First-principles data

## orthorhombic YRhAuAg in Pmmm, no. 47
hybrid DFT (HSE06) results
remark: without LO-TO splitting
highest zone-center phonon: 189 cm⁻¹